Calculated properties

When MgV<sub>4</sub>O<sub>10</sub> (Pmm2, orthorhombic) is calculated with HSE06, the calculated direct band gap is 1.64 eV. We ran HSE06 on AgGaP<sub>2</sub>S<sub>6</sub> (C2, monoclinic) and found that its calculated direct band gap is 2.36 eV and its calculated band gap with SOC is 1.99 eV. When KZnCrCl<sub>6</sub> (P-31c, trigonal) is calculated with HSE06, the calculated direct band gap is 4.20 eV. We ran HSE06 on ZnTiO3 (P-1) and found that its calculated direct band gap is 5.03 eV and its calculated band gap with SOC is 4.99 eV. As measured, ZnTiO3 (R-3) has a band gap of 3.06 eV and a band gap of 3.1 eV. We ran HSE06 on BiMgO<sub>3</sub> (P2<sub>1</sub>/c, monoclinic) and found that its calculated direct band gap is 2.74 eV, its calculated band gap with SOC is 2.19 eV and its calculated lowest direct energy gap with spin–orbit effects is 2.63 eV. When K<sub>2</sub>NpS<sub>3</sub> (C2/m, monoclinic) is calculated with HSE06, the calculated direct band gap is 2.63 eV. We ran HSE06 on Na<sub>4</sub>SnSi<sub>2</sub>Se<sub>6</sub> (C2, monoclinic) and found that its calculated direct band gap is 2.44 eV, its calculated band gap with SOC is 2.21 eV and its calculated lowest direct energy gap with spin–orbit effects is 2.41 eV. When Rb<sub>3</sub>AgPu<sub>2</sub>O<sub>9</sub> (P-3m1, trigonal) is calculated with HSE06, the calculated direct band gap is 2.24 eV. When TiGeTe<sub>6</sub> (C2/m, monoclinic) is calculated with GW (G0W0 from r2SCAN), the calculated direct band gap is 0.82 eV, the quasiparticle weight at the valence band maximum is 0.74, the QP weight at the CBM is 0.74, the calculated band gap with SOC is 0.59 eV and the calculated lowest direct energy gap with spin–orbit effects is 0.71 eV. We ran HSE06 on AgInTe2 (P-4m2) and found that its calculated direct band gap is 0.69 eV, its calculated band gap with SOC is 0.45 eV and its calculated lowest direct energy gap with spin–orbit effects is 0.45 eV. Measurements on AgInTe2 (I-42d) find a smallest direct gap of 1.12 eV (300 K, absorption) and a band gap of 1.0 eV. When Na<sub>2</sub>LiScCl<sub>6</sub> (R3, rhombohedral) is calculated with HSE06, the calculated direct band gap is 5.67 eV and the calculated band gap with SOC is 5.60 eV. We ran HSE06 on Ba2CuTaS5 (Cmc21) and found that its calculated direct band gap is 0.26 eV, its calculated band gap with SOC is 0.26 eV and its calculated lowest direct energy gap with spin–orbit effects is 0.26 eV. When SrPtBr<sub>4</sub> (I-4m2, tetragonal) is calculated with HSE06, the calculated direct band gap is 2.69 eV, the calculated band gap with SOC is 2.49 eV and the calculated lowest direct energy gap with spin–orbit effects is 2.59 eV. We ran r²SCAN on Tb4Si3S12 (P21/c) (remark: 4f levels left out) and found that its calculated direct band gap is 2.78 eV. When LiNpCl<sub>5</sub> (C2/c, monoclinic) is calculated with HSE06, the calculated direct band gap is 3.20 eV. When KH<sub>3</sub>Cl<sub>4</sub> (R-3c, rhombohedral) is calculated with HSE06, the calculated direct band gap is 7.09 eV and the calculated band gap with SOC is 7.06 eV. We ran HSE06 on C<sub>30</sub>H<sub>30</sub>N<sub>8</sub>O<sub>6</sub> (P-1, triclinic) and found that its calculated direct band gap is 3.56 eV and its calculated band gap with SOC is 3.53 eV. We ran HSE06 on TlCuVCl<sub>5</sub> (C2/c, monoclinic) and found that its calculated direct band gap is 1.79 eV and its calculated band gap with SOC is 1.76 eV. When Cs<sub>2</sub>ZrAs<sub>2</sub> (Ibam, orthorhombic) is calculated with r2SCAN+rVV10, the calculated direct band gap is 0.87 eV. When CaMnTi(PO<sub>4</sub>)<sub>3</sub> (Cc, monoclinic) is calculated with r2SCAN+U, the calculated direct band gap is 1.04 eV. We ran HSE06 on KNpSnBr<sub>6</sub> (P-31c, trigonal) and found that its calculated direct band gap is 3.73 eV. When FeNpBr<sub>6</sub> (P-31m, trigonal) is calculated with HSE06, the calculated direct band gap is 2.77 eV. When C<sub>28</sub>H<sub>20</sub>N<sub>6</sub> (P-1, triclinic) is calculated with HSE06, the calculated direct band gap is 2.64 eV and the calculated band gap with SOC is 2.51 eV. When Ag<sub>2</sub>CdSiSe<sub>4</sub> (I-42m, tetragonal) is calculated with HSE06, the calculated direct band gap is 1.46 eV and the calculated band gap with SOC is 1.40 eV. When tetraphosphorus pentasulfide (P2<sub>1</sub>, monoclinic) is calculated with r2SCAN+rVV10, the calculated direct band gap is 2.56 eV. When SrBeUN3 (P21/m) is calculated with r²SCAN, the calculated direct band gap is 1.08 eV and the calculated band gap with SOC is 0.83 eV. We ran GW (G0W0 from r2SCAN) on silver metasilicate (P2<sub>1</sub>2<sub>1</sub>2<sub>1</sub>, orthorhombic) and found that its calculated direct band gap is 2.34 eV, its quasiparticle weight at the valence band maximum is 0.75, its QP weight at the CBM is 0.80, its calculated band gap with SOC is 2.33 eV and its calculated lowest direct energy gap with spin–orbit effects is 2.33 eV. We ran r2SCAN+rVV10 on Na<sub>8</sub>SiSb<sub>4</sub> (Fd-3m, cubic) and found that its calculated direct band gap is 0.42 eV and its calculated band gap with SOC is 0.28 eV. When KCaPrCl<sub>6</sub> (P-31c, trigonal) is calculated with HSE06 (remark: 4f levels left out), the calculated direct band gap is 6.44 eV. We ran HSE06 on C<sub>14</sub>H<sub>20</sub>CuN<sub>10</sub>O<sub>8</sub> (P-1, triclinic) and found that its calculated direct band gap is 4.20 eV. When LaBiOSe<sub>2</sub> (P4/nmm, tetragonal) is calculated with HSE06, the calculated direct band gap is 1.02 eV, the calculated band gap with SOC is 0.44 eV and the calculated lowest direct energy gap with spin–orbit effects is 0.44 eV. When pentlandite-type Co<sub>9</sub>Se<sub>8</sub> is calculated with HSE06, the calculated direct band gap is 0.30 eV.